Computed values

* Cd2PbS2Se (P1): hybrid DFT (HSE06) volume 24.8 Å3/atom
* AlCr2Mo (Fm-3m): MS2 (remark: doubtful) formation energy per atom -0.06 eV/atom
* Mg6SiSn (Amm2): HISS calculated energy band gap 0.00 eV
* AlGaCdSTe3 (P1): PET-MAD-S 1.6+D3(BJ) (machine-learned potential) formation energy per atom -0.64 eV/atom
* GaTlK2Se6 (Cm): DFT (PBEsol) volume 28.0 Å3/atom
* V2AlC MAX phase (P63/mmc): DFT (r2SCAN) unit cell dimension a 2.886 angstrom, c 13.12 angstrom, ρ 4.945 g/cm³, ⟨dNN⟩ 2.188 angstrom, shortest V nearest-neighbor distance 2.009 angstrom; vs measured: a = 2.913, c = 13.14 Å (H phase (Cr2AlC type)), density = 4.82 g/cm³ (211 MAX phase, theoretical density from lattice parameters)
* ordered Hg0.25Zn0.5Cd0.25S0.25Se0.75 (Cm), biaxially strained by +0.75% in the (001) plane: r2SCANh calculated minimum vertical band gap 1.321 eV
* Ba2ZrNbO6 (Fm-3m): LAK DOS near EF (about ±0.2 eV) 0.227 states/eV per atom